Computed values

Task: estimate the HSE06 result for Hf2VN3 (Immm).
Answer: lowest Γ-point phonon frequency excluding acoustic modes (imaginary reported as negative) 142.4 cm⁻¹

Task: estimate the PBEsol result for Ba4 S8 Si1 Sn1 (Pm, #6).
Answer: lowest Γ-point phonon frequency excluding acoustic modes (imaginary reported as negative) 37.44 cm⁻¹, relative permittivity εr (electronic contribution, averaged over directions) 5.217 and directionally averaged long-wavelength refractive index 2.284

Task: estimate the EAM (force field) result for Ag3PdNi (P2/m) (at 8 GPa).
Answer: lowest Γ-point phonon frequency excluding acoustic modes (imaginary reported as negative) 53.20 cm⁻¹

Q: What does r²SCAN give for wurtzite magnesium telluride (+1.5% shear deformation between [11-20] and [0001])?
A: The lowest Γ-point phonon frequency excluding acoustic modes (imaginary reported as negative) is 41.89 cm⁻¹, the mean κ_lat (T = 300 K) is 15.81 W/m·K, the lattice thermal conductivity κ⊥ (normal to c) at 300 K is 15.01 W/m·K, the κL along the c axis at 300 K is 17.42 W/m·K and the Tr(κL)/3 at 300 K with zero isotopic mass variance is 16.74 W/m·K.